DFT results

## Ca4Hf3TiO11 [Pm], using the Sr4Hf3TiO11 cell parameters
HSE results
computed minimum direct band gap: 1.341 eV